When the gas-phase ion-pair formation e⁻ + Pt(OH)(Me-amd) → Pt(OH)⁻ + Me-amd⁺ (rearranged) + e⁻ (Me-amd: N,N'-dimethylacetamidinato) is calculated with PBE0-D3(BJ)//ωB97X-D3(BJ) (remark: not checked against measurements), the thermodynamic energy threshold E_thr at 0 K is 10.30 eV.

We ran PBE0-D3(BJ)/SMD//B3LYP-D4 on aqueous HF2⁻ attack on the Si-H bond of SiH2(SiH3)-H, a cluster model of silicon, in the presence of NH4⁺ (3 further explicit waters, etchant at 1 mol/L, its parts already together, associative path) (remark: this method missed its lab check) and found that its activation free energy at 25 °C (largest rise from the reactants or any earlier minimum) is 72.0 kJ/mol and its log10 of the per-bond transition state theory rate in s⁻¹ at 25 °C with 1 M preformed etchant complex is 0.2.

When the metal atom (of those within 4 Å) whose 1s level changes most at an O vacancy (charge +2) in amorphous In-Ga-Zn oxide (In:Ga:Zn = 2:1:3) is calculated with LAK ΔSCF on r2SCAN geometries (remark: not checked against measurements; a learned potential made the glass; without the cell's charged background, about 0.2 eV higher per unit of positive charge; some sites include a lasting rearrangement of the glass), the In 3d BE shift vs. the defect-free film's In mean (average of 13 In sites) is 0.34 eV, the In 3d XPS binding-energy shift from the element's average in the defect-free film (lowest of 13 sites occupied by In) is -0.13 eV, the maximum ΔEB(In 3d) over 13 In-occupied sites, referenced to the mean for In in the defect-free film is 1.20 eV, the avg. ΔBE(In 3d) (3 sites bonded to 4 O, vs. mean In BE of the defect-free film) is 0.29 eV, the avg. ΔBE(In 3d) (8 sites bonded to 5 O, vs. mean In BE of the defect-free film) is 0.22 eV and the Zn 2p BE shift vs. the defect-free film's Zn mean (average of 17 Zn sites) is 0.40 eV.

We ran r2SCAN + T-matrix and Boltzmann transport on Pb on Ga's site in ZnInGaO4 (R3m) (ordered model, charge +1, no free-carrier scattering, 1e20 defects/cm³, averaged over directions) (remark: this method missed its lab check on dopants that give free carriers; the defect's scattering is probably a little low; the real, disordered material conducts heat much less well) and found that its lattice thermal conductivity at 300 K with a boundary scattering length of 20 nm is 4.80 W/(m·K), its lattice thermal conductivity at 300 K with a boundary scattering length of 100 nm is 7.78 W/(m·K) and its lattice thermal conductivity at 300 K with a boundary scattering length of 1000 nm is 12.5 W/(m·K).

When the band of the rock of CH3 bonded to Si (mixed with the bend of OH bonded to two Al; the 2nd highest in wavenumber of 3 such; 2 modes per cell) at the reacting site after the step O-H* + O-SiMe2(NMe2)* → (O)2SiMe2* + HNMe2 (earlier: SiMe2(NMe2)2 binds at O-H and loses NMe2 as HNMe2) on hydroxylated α-Al2O3(0001) surface with 15.3 bridging OH groups per nm² (1.4 nm² cell) is calculated with r2SCAN+rVV10 (remark: such values missed their lab check in r2SCAN+rVV10; the product may have lower forms), the harmonic wavenumber of the lowest mode in the band is 787 1/cm, the harmonic vibrational frequency of the band's highest mode is 808 1/cm, the harmonic frequency ω seen with the IR field perpendicular to the surface plane is 789 1/cm and the harmonic vibrational frequency (E ∥ surface) is 803 1/cm.

We ran rev-vdW-DF2 on atomic H adsorbed on Si-terminated CoSi2(111) precovered with 3.4 (EtCp) per nm² (1.49 nm² cell) (remark: the layer has a lower arrangement that the search missed) and found that its Bader charge on the adsorbate (net) is -0.36 e, its work function change upon adsorption, ΔΦ is -0.02 eV and its largest harmonic frequency of the adsorbed species is 1732 1/cm.

When [Ru(C2H3O2)2(H2O)4](aq) (octahedral, singlet, ligand bound by 2 carboxyl O; ligand, in any protonation state: acetate) is calculated with ωB97M-V/SMD//B3LYP-D4 with no outer waters, the Wiberg bond order, Ru–carboxyl O (minimum) is 0.35, the highest Ru–O(carboxyl) Wiberg bond order is 0.36, the Ru–Ow Wiberg bond index (min) is 0.25 and the Ru–H₂O Wiberg bond order (highest value) is 0.31.

When vacancy-mediated migration of In in niobium nitride (P-6m2) (on N's site, paired with a vacancy of N) is calculated with optB86b-vdW on r2SCAN geometries (remark: not checked against measurements; activation energies built on it missed their lab check), the barrier to migration parallel to the (001) plane is 3.11 eV, the upper bound on the migration barrier for three-dimensional diffusion is 4.38 eV and the energy of the highest solute–vacancy exchange transition state above the lowest-energy solute–vacancy pair is 1.98 eV.